Simulation summary

- InAl3P4 (P-43m), substitutional platinum on the indium site (Pt_In), ordered alloy: r2SCAN Bader charge on Pt for defect charge state q = +2 -0.23 e, Bader charge on Pt for defect charge state q = -2 -0.40 e